DFT results

formula  case  method  remark  segregation energy from its most stable site in bulk Ru (negative if bound) (most stable site) [eV]
Mo at the (11-22)[1-100] symmetric tilt grain boundary in hcp Ru  1.06 solute atoms per nm²  DFT (r2SCAN)  this method missed its lab check  -0.15